PBE0@PBE gives Cs2NaYF6 (Fm-3m) a computed band gap of 10.59 eV.
GGA-PBEsol gives cadmium magnesium zinc oxide (CdMg2ZnO4) (No. 38) (under biaxial strain of +2.4% in the (001) plane, other dimensions fixed) a computed band gap of 1.41 eV.
GW (G0W0 from PBE) predicts that MoWTeSe3 (No. 1) (under uniaxial strain of +2% in the [001] direction) has a computed band gap of 1.20 eV.
LDA (VWN) gives titanium tantalum niobium carbide (TiTa2NbC4) (No. 12) a computed band gap of 0.00 eV.
LDA predicts that silver cadmium nickel selenide (Ag3CdNiSe4) (No. 215) (uniaxial strain ∥ [001]: +1%, transverse dimensions constant) has a computed band gap of 0.00 eV.
r²SCAN gives cubic perovskite MoCaO3 (No. 221) a computed band gap of 0.00 eV.
HSE06@PBE gives spinel Rh2CdO4 a computed band gap of 2.46 eV.
GW (G0W0 from PBE) predicts that rock-salt CsF (Fm-3m) has a computed band gap of 8.22 eV. As measured, CsF (Fm-3m) has a band gap of 10.0 eV.